Relaxed structures from a DFT study of interstitial Li at the P core of the 90° Shockley partial in InP (F-43m)

They can include metastable forms and reference structures, such as a clean host or a free molecule. Learned potentials proposed many of the starting structures, and made any amorphous part.

The defect in the dipole's cell (In288LiP288, charge -2, net moment 1 μB), relaxed in r2SCAN:
577
Lattice="20.4103 -20.5032 0.021 22.9027 20.5032 -0.0398 0 0 16.707" pbc="T T T"
P 21.22 -17.53 0.019
In 23.616 -16.668 0.019
P 16.277 -14.108 0.02
P 23.509 -14.111 0.009
In 18.696 -13.253 0.017
P 18.667 -10.689 0.011
P 11.426 -10.649 0.025
In 21.081 -9.834 0.006
P 21.118 -7.276 0.004
In 30.641 -6.473 0.007
In 8.944 -6.375 0.021
In 23.528 -6.411 -0.001
P 23.66 -3.863 -0.006
P 37.65 -3.868 0.019
P 8.846 -3.819 0.022
In 3.963 -2.989 0.014
In 18.919 -2.983 -0.002
P 19.353 -0.451 -0.009
In 37.364 0.344 0.018
In 1.129 0.419 0.016
In 8.19 0.402 0.041
P 36.832 2.923 0.027
P 22.093 2.978 -0.011
In 24.531 3.833 -0.01
In 39.264 3.825 0
In 17.382 3.911 -0.005
P 24.613 6.396 -0.009
P 31.93 6.383 0.016
P 17.441 6.455 -0.001
In 27.043 7.222 -0.002
In 19.834 7.289 -0.009
In 34.337 7.275 -0.008
P 12.643 9.804 -0.021
P 19.836 9.84 -0.005
P 27.06 9.793 -0.008
In 15.029 10.668 0.018
In 22.236 10.688 -0.013
In 29.474 10.664 0.005
P 22.179 13.245 -0.016
P 29.437 13.23 -0.012
In 17.359 14.085 -0.002
In 24.584 14.093 -0.02
P 24.456 16.65 -0.03
In 19.617 17.497 -0.021
In 32.962 -2.947 0.115
P 3.551 -0.449 0.078
In 31.97 3.808 0.079
P 14.979 13.217 0.062
P 32.747 -0.399 0.162
In 14.537 0.601 0.199
Li 34.531 1.08 1.054
In 12.053 0.599 1.468
P 12.743 -3.722 1.933
In 25.421 0.363 1.918
In 12.664 -6.3 2.035
P 11.428 3.043 2.018
In 28.24 3.707 2.036
In 6.761 3.895 2.037
In 13.791 3.949 2.046
In 9.072 7.289 2.03
P 17.623 -17.516 2.113
In 20.031 -16.658 2.108
P 19.915 -14.103 2.103
P 27.09 -14.062 2.069
In 22.319 -13.251 2.098
In 15.06 -13.246 2.114
P 15.043 -10.671 2.101
P 22.276 -10.696 2.093
P 29.452 -10.674 2.072
In 31.861 -9.867 2.081
In 10.21 -9.771 2.12
In 17.468 -9.817 2.101
In 24.675 -9.834 2.091
P 17.508 -7.253 2.103
P 24.693 -7.286 2.088
P 31.835 -7.332 2.079
P 10.224 -7.183 2.107
In 19.935 -6.403 2.094
In 27.09 -6.433 2.085
P 27.148 -3.894 2.066
P 5.222 -3.827 2.113
P 20.077 -3.846 2.099
In 29.534 -3.053 2.09
In 22.505 -2.97 2.075
In 36.477 -2.952 2.107
In 7.642 -2.921 2.148
In 15.268 -2.928 2.06
P 29.949 -0.543 2.141
P 36.093 -0.457 2.056
P 15.896 -0.442 2.115
P 22.934 -0.438 2.066
In 4.796 0.426 2.143
In 18.268 0.428 2.102
In 40.885 0.436 2.074
P 25.753 2.935 2.05
P 4.399 2.972 2.08
P 18.514 2.986 2.079
In 20.914 3.848 2.074
P 28.273 6.31 2.059
P 21.008 6.409 2.077
P 35.536 6.378 2.087
P 13.843 6.483 2.076
In 30.692 7.203 2.115
In 16.244 7.284 2.085
In 23.415 7.264 2.075
P 16.236 9.831 2.095
P 23.438 9.827 2.076
P 30.709 9.795 2.091
In 18.628 10.683 2.081
In 25.851 10.677 2.074
P 18.571 13.234 2.078
P 25.811 13.242 2.071
In 20.962 14.088 2.073
In 28.224 14.114 2.077
P 20.833 16.64 2.063
In 23.221 17.501 2.057
P 22.879 20.051 2.062
In 34.181 -6.377 2.151
P 34.096 -3.821 2.231
P 33.121 2.834 2.202
In 35.598 3.805 2.162
P 7.248 -0.381 2.26
In 32.421 0.159 2.732
P 12.315 -0.422 3.855
In 37.313 0.439 4.049
In 11.636 -2.886 4.092
In 28.762 0.394 4.132
P 14.928 2.975 4.117
P 7.881 3.103 4.147
In 24.538 3.824 4.125
In 10.271 3.943 4.117
P 10.263 6.484 4.119
In 27.054 7.237 4.131
P 24.439 16.637 4.149
In 19.637 17.521 4.15
P 21.232 -17.525 4.197
In 23.631 -16.667 4.193
P 16.302 -14.085 4.198
P 23.512 -14.113 4.186
In 25.906 -13.255 4.175
In 18.716 -13.238 4.192
P 11.416 -10.678 4.203
P 18.68 -10.68 4.185
P 25.854 -10.706 4.175
In 28.251 -9.869 4.166
In 13.83 -9.77 4.18
In 21.091 -9.829 4.182
P 21.125 -7.274 4.179
P 28.239 -7.334 4.171
P 13.85 -7.185 4.157
In 30.647 -6.563 4.177
In 16.299 -6.365 4.187
In 23.53 -6.404 4.173
In 9.023 -6.245 4.198
P 30.622 -4.051 4.156
P 23.653 -3.853 4.171
P 37.684 -3.872 4.167
P 16.412 -3.802 4.193
P 9.06 -3.638 4.205
In 3.937 -2.999 4.191
In 18.879 -2.964 4.177
In 26.065 -2.995 4.165
P 3.557 -0.454 4.186
P 19.335 -0.433 4.234
P 26.369 -0.448 4.152
P 39.742 -0.431 4.166
In 1.154 0.427 4.173
In 14.711 0.402 4.192
In 21.768 0.431 4.161
P 29.387 2.908 4.197
P 22.101 2.982 4.156
P 36.913 2.989 4.203
In 17.317 3.838 4.156
In 39.322 3.859 4.17
P 31.896 6.297 4.218
P 17.409 6.398 4.167
P 24.627 6.396 4.15
In 34.306 7.236 4.182
In 12.659 7.302 4.163
In 19.807 7.254 4.162
P 12.641 9.84 4.162
P 19.822 9.812 4.163
P 27.085 9.817 4.151
In 15.034 10.678 4.173
In 22.222 10.67 4.162
In 29.501 10.714 4.165
P 14.991 13.224 4.183
P 22.17 13.228 4.159
P 29.505 13.299 4.158
In 17.374 14.084 4.166
In 24.573 14.081 4.156
In 31.903 3.69 4.297
In 32.911 -3.041 4.389
In 8.368 0.585 4.389
P 32.169 -0.642 5.235
In 10.851 0.59 5.657
P 30.071 -0.637 6.075
In 29.546 -3.131 6.237
P 36.205 -0.462 6.154
In 40.92 0.441 6.236
In 25.282 0.452 6.249
P 11.439 3.038 6.179
P 25.692 2.993 6.248
In 20.902 3.837 6.238
In 28.141 3.846 6.231
In 13.83 3.863 6.221
P 13.84 6.419 6.23
P 21.003 6.401 6.248
P 28.234 6.408 6.249
In 9.071 7.278 6.221
In 23.414 7.25 6.237
P 23.433 9.814 6.247
In 25.847 10.66 6.238
P 18.579 13.212 6.243
P 25.801 13.224 6.24
In 20.967 14.085 6.248
In 28.212 14.093 6.239
P 20.842 16.64 6.237
In 23.23 17.507 6.243
P 22.927 20.064 6.246
P 17.633 -17.513 6.301
In 20.04 -16.658 6.292
P 19.916 -14.101 6.284
P 27.088 -14.07 6.278
In 22.322 -13.251 6.277
In 15.077 -13.221 6.281
P 15.05 -10.654 6.265
P 22.277 -10.695 6.273
P 29.451 -10.682 6.257
In 31.854 -9.867 6.277
In 10.21 -9.771 6.287
In 17.475 -9.814 6.271
In 24.675 -9.833 6.26
P 17.515 -7.256 6.262
P 24.691 -7.284 6.264
P 31.845 -7.333 6.278
P 10.222 -7.183 6.284
In 27.094 -6.458 6.261
In 34.232 -6.496 6.32
In 19.938 -6.405 6.264
In 12.661 -6.303 6.269
P 5.2 -3.857 6.269
P 20.073 -3.852 6.258
P 27.155 -3.914 6.266
P 12.729 -3.719 6.274
In 22.497 -2.982 6.257
In 36.511 -3.013 6.252
In 7.609 -2.929 6.271
In 15.233 -2.911 6.303
P 7.001 -0.439 6.321
P 22.884 -0.442 6.265
In 4.635 0.418 6.31
In 18.105 0.437 6.306
P 4.388 2.976 6.268
P 18.488 2.983 6.25
In 35.671 3.844 6.299
In 6.761 3.883 6.263
P 35.565 6.408 6.267
In 30.672 7.238 6.272
In 16.23 7.268 6.251
P 16.23 9.82 6.256
P 30.701 9.82 6.258
In 18.628 10.662 6.251
P 34.188 -3.959 6.379
P 15.644 -0.374 6.418
P 33.258 2.929 6.41
In 33.883 0.437 6.775
P 10.579 -0.438 8.032
In 28.958 0.43 8.169
In 37.371 0.384 8.229
In 28.277 -9.822 8.343
P 28.297 -7.273 8.348
P 13.882 -7.233 8.334
P 30.774 -3.885 8.338
P 37.69 -3.919 8.335
P 16.463 -3.844 8.35
In 26.058 -2.968 8.339
In 11.263 -2.907 8.265
P 19.33 -0.45 8.35
P 39.772 -0.456 8.325
P 26.498 -0.433 8.292
In 21.732 0.443 8.339
P 7.938 2.976 8.329
P 22.069 2.99 8.342
P 29.369 2.968 8.307
P 15.01 3.11 8.334
In 10.298 3.892 8.278
In 17.385 3.913 8.344
In 24.495 3.854 8.336
P 10.258 6.438 8.3
P 24.6 6.412 8.342
P 17.44 6.459 8.343
In 12.66 7.249 8.319
In 19.838 7.285 8.341
In 27.022 7.256 8.342
P 12.649 9.787 8.325
P 19.836 9.837 8.345
P 27.051 9.818 8.342
In 22.239 10.679 8.34
In 29.471 10.672 8.347
P 22.18 13.237 8.339
P 29.436 13.237 8.337
In 17.386 14.038 8.335
In 24.587 14.084 8.335
P 24.461 16.641 8.33
In 19.64 17.489 8.33
P 21.238 -17.527 8.381
In 23.629 -16.66 8.377
P 16.285 -14.093 8.375
P 23.52 -14.102 8.366
In 18.703 -13.241 8.371
In 25.902 -13.203 8.351
P 11.411 -10.673 8.381
P 18.671 -10.68 8.364
P 25.872 -10.657 8.351
In 13.835 -9.804 8.36
In 21.085 -9.826 8.36
P 21.119 -7.268 8.359
In 8.944 -6.371 8.374
In 16.32 -6.397 8.355
In 23.53 -6.404 8.353
In 30.701 -6.44 8.358
P 8.846 -3.816 8.375
P 23.652 -3.847 8.351
In 3.967 -2.993 8.372
In 18.906 -2.985 8.354
P 3.572 -0.452 8.444
In 1.16 0.424 8.399
In 8.191 0.401 8.394
P 36.898 2.929 8.372
In 31.855 3.768 8.41
In 39.304 3.848 8.352
P 31.879 6.353 8.368
In 34.303 7.243 8.351
In 15.042 10.632 8.357
P 15.003 13.175 8.39
In 33.18 -3.084 8.539
In 14.541 0.6 8.551
P 33.957 -0.632 9.187
In 12.056 0.597 9.82
P 35.991 -0.622 10.151
P 12.741 -3.721 10.287
P 29.946 -0.497 10.279
P 27.086 -14.067 10.424
P 22.283 -10.688 10.444
P 29.445 -10.689 10.427
In 31.857 -9.911 10.429
In 24.682 -9.823 10.442
P 31.839 -7.38 10.427
P 24.708 -7.271 10.437
In 19.927 -6.407 10.449
In 27.11 -6.424 10.429
In 12.663 -6.299 10.389
P 27.202 -3.871 10.414
In 36.514 -3.135 10.443
In 22.492 -2.973 10.439
In 29.601 -3.045 10.408
In 15.266 -2.927 10.417
P 22.881 -0.43 10.431
In 25.314 0.441 10.388
In 40.873 0.439 10.428
P 4.401 2.969 10.44
P 11.43 3.04 10.37
P 18.511 2.991 10.436
P 25.699 2.987 10.421
In 35.541 3.702 10.433
In 28.155 3.824 10.413
In 6.762 3.891 10.393
In 13.793 3.944 10.4
In 20.911 3.854 10.444
P 35.506 6.308 10.427
P 21.006 6.414 10.438
P 28.239 6.393 10.429
P 13.845 6.477 10.43
In 9.069 7.276 10.383
In 16.248 7.274 10.438
In 23.416 7.263 10.443
P 23.436 9.825 10.436
P 30.701 9.821 10.439
In 18.631 10.669 10.438
In 25.85 10.675 10.44
P 18.574 13.222 10.44
P 25.811 13.24 10.431
In 20.965 14.078 10.43
In 28.225 14.112 10.432
P 20.835 16.633 10.423
In 23.224 17.497 10.416
P 22.866 20.047 10.422
P 17.643 -17.513 10.466
In 20.047 -16.652 10.466
P 19.919 -14.098 10.456
In 15.026 -13.274 10.461
In 22.324 -13.244 10.451
P 15.03 -10.692 10.453
In 10.21 -9.767 10.472
In 17.456 -9.829 10.454
P 17.501 -7.262 10.457
P 10.224 -7.179 10.46
In 34.223 -6.562 10.529
P 5.224 -3.83 10.471
P 20.067 -3.848 10.454
In 7.644 -2.922 10.503
P 15.895 -0.441 10.474
In 4.809 0.425 10.506
In 18.265 0.433 10.469
P 33.021 2.881 10.537
In 30.672 7.239 10.458
P 16.239 9.819 10.452
P 34.171 -4.034 10.649
P 7.257 -0.382 10.618
In 32.271 0.412 10.783
P 12.315 -0.421 12.21
In 28.785 0.426 12.336
In 11.636 -2.885 12.447
P 39.599 -0.445 12.443
In 37.121 0.411 12.403
P 16.281 -14.107 12.541
P 23.508 -14.114 12.54
In 18.699 -13.251 12.54
In 25.902 -13.258 12.529
P 18.673 -10.691 12.536
P 25.847 -10.71 12.527
In 28.243 -9.879 12.519
In 13.829 -9.771 12.532
In 21.086 -9.833 12.532
P 21.126 -7.276 12.528
P 28.227 -7.343 12.521
P 13.851 -7.186 12.51
In 30.641 -6.611 12.515
In 16.3 -6.366 12.541
In 23.532 -6.402 12.523
P 30.613 -4.097 12.476
P 16.412 -3.803 12.548
P 23.662 -3.849 12.517
In 3.937 -3.002 12.548
In 18.878 -2.963 12.538
In 26.074 -2.986 12.504
P 3.553 -0.457 12.541
P 26.403 -0.437 12.508
In 1.149 0.424 12.527
In 14.71 0.403 12.55
P 29.363 2.936 12.504
P 14.928 2.976 12.475
P 22.097 2.985 12.528
P 36.865 2.963 12.502
P 7.882 3.099 12.502
In 17.318 3.839 12.518
In 24.533 3.827 12.541
In 39.295 3.833 12.497
In 10.272 3.936 12.471
P 17.408 6.4 12.529
P 24.624 6.398 12.526
P 10.261 6.476 12.473
In 27.05 7.244 12.538
In 34.311 7.232 12.518
In 12.658 7.289 12.518
In 19.805 7.256 12.527
P 12.639 9.825 12.519
P 19.82 9.815 12.529
P 27.083 9.822 12.524
In 22.222 10.669 12.524
In 29.499 10.719 12.526
P 22.168 13.227 12.52
P 29.505 13.302 12.515
In 17.377 14.057 12.536
In 24.573 14.079 12.517
P 24.438 16.635 12.509
In 19.626 17.513 12.501
P 21.232 -17.528 12.556
In 23.631 -16.668 12.551
P 11.418 -10.681 12.55
In 9.024 -6.243 12.552
P 37.679 -3.892 12.563
P 9.062 -3.638 12.56
P 19.335 -0.432 12.599
In 21.769 0.434 12.561
In 31.849 3.786 12.616
P 31.876 6.364 12.563
In 15.044 10.63 12.552
P 15.007 13.167 12.598
In 32.926 -3.181 12.703
In 8.372 0.583 12.747
P 32.238 -0.696 13.139
In 10.853 0.589 14.016
P 30.234 -0.688 14.112
In 40.835 0.432 14.531
P 11.44 3.038 14.535
P 17.594 -17.52 14.64
In 20.013 -16.669 14.639
P 19.902 -14.11 14.633
P 27.085 -14.074 14.631
In 22.31 -13.258 14.628
In 15.08 -13.222 14.631
P 15.054 -10.654 14.616
P 22.27 -10.701 14.624
P 29.445 -10.687 14.61
In 31.849 -9.873 14.63
In 10.214 -9.771 14.636
In 17.478 -9.815 14.623
In 24.669 -9.835 14.612
P 17.52 -7.257 14.613
P 24.687 -7.286 14.612
P 31.823 -7.339 14.636
P 10.225 -7.183 14.636
In 19.943 -6.405 14.617
In 27.086 -6.441 14.608
In 12.663 -6.301 14.621
P 5.201 -3.858 14.625
P 20.085 -3.852 14.608
P 27.137 -3.896 14.611
P 12.73 -3.717 14.628
In 29.542 -3.156 14.552
In 22.511 -2.978 14.616
In 36.458 -3.023 14.632
In 7.609 -2.93 14.625
P 36.17 -0.463 14.574
P 22.952 -0.448 14.621
P 25.729 2.949 14.624
P 4.388 2.974 14.623
P 18.488 2.982 14.611
In 20.903 3.836 14.612
In 28.191 3.759 14.626
In 35.659 3.848 14.623
In 6.761 3.881 14.617
In 13.829 3.864 14.578
P 28.257 6.348 14.624
P 13.838 6.42 14.591
P 21.002 6.401 14.611
P 35.571 6.413 14.608
In 30.672 7.248 14.647
In 9.069 7.274 14.573
In 16.23 7.263 14.619
In 23.413 7.252 14.609
P 16.233 9.812 14.642
P 23.434 9.815 14.609
P 30.701 9.827 14.618
In 18.624 10.671 14.617
In 25.849 10.66 14.609
P 18.571 13.224 14.626
P 25.802 13.223 14.601
In 20.96 14.091 14.604
In 28.214 14.091 14.598
P 20.827 16.648 14.593
In 23.217 17.513 14.593
P 22.868 20.066 14.567
In 34.205 -6.489 14.695
In 15.235 -2.91 14.659
P 7 -0.441 14.676
In 4.634 0.416 14.662
In 18.105 0.437 14.671
In 25.407 0.377 14.723
P 33.241 2.979 14.666
P 34.128 -3.948 14.776
P 15.643 -0.373 14.775
In 33.799 0.458 14.762
P 10.577 -0.439 16.388
In 30.216 0.38 16.499
In 11.262 -2.909 16.62
P 29.56 2.889 16.646
In 10.298 3.897 16.633
In 25.891 -13.215 16.703
P 25.855 -10.672 16.703
In 13.85 -9.79 16.711
In 28.257 -9.84 16.695
P 28.248 -7.3 16.7
P 13.89 -7.222 16.686
In 16.329 -6.391 16.707
P 30.642 -3.938 16.696
P 16.472 -3.839 16.701
In 26.042 -2.9 16.695
P 26.778 -0.482 16.653
P 39.781 -0.449 16.663
In 21.77 0.424 16.687
P 7.939 2.978 16.683
P 15.007 3.111 16.69
P 10.258 6.443 16.655
In 12.658 7.263 16.677
